inverse spinel Cd₂SnO₄ (space group No. 74) by optB88-vdW (remark: doubtful: it includes the strain energy of another functional's geometry) → energy relative to the Pbam structure 22.09 meV/atom